First-principles data

## Ti4MoIr5 [P4/mmm], (110) surface, 8.1 Å film
N12 results
remark: doubtful: it includes the strain energy of another functional's geometry
surface energy: 2.65 J/m²

## Ti3CoSi2 [Pnnm], (001)-oriented surface, 11.2 Å film
SevenNet-l3i5 (machine-learned potential) results
surface energy: 2.28 J/m²